Computed values

At the r²SCAN+rVV10 level, the reaction O-H* + O-P(NMe2)2* → (O)2P(NMe2)* + HNMe2 (later ligand exchange; following O-H* + P(NMe2)3 → O-P(NMe2)2* + HNMe2; the grafted P is bonded to one O of the surface) on SiO2 (amorphous, OH coverage 4.1 nm⁻²) (simulation cell of area 1.45 nm²) (remark: one patch of a glass that a learned potential made; charges from the smooth valence density) shows a Bader charge on the reacting O atom in the transition state of -1.47 e, a Bader charge on the reacting H atom in the transition state of 0.46 e, a Bader charge on the reacting P atom in the transition state of 1.97 e and a Bader charge on the reacting N atom in the transition state of -1.15 e. At the DD-PBE0 on HSE06 geometries level, the F–Lu complex (F_O–Lu_Hf) in monoclinic HfO2 (charge +1, spin 1/2, on the O site with 3 Hf at a mean 2.08 Å, about C1 symmetry, nucleus: Lu with 6 O at 2.14 to 2.38 Å and 1 F at 2.22 Å, part of the defect, 2.38 Å from the atom with the most spin) (remark: the isotropic part lacks core polarization) shows an isotropic ¹⁷⁵Lu hyperfine coupling a of -17.9 MHz and an anisotropic ¹⁷⁵Lu hyperfine constant b (A∥ = a + 2b) of 5.23 MHz.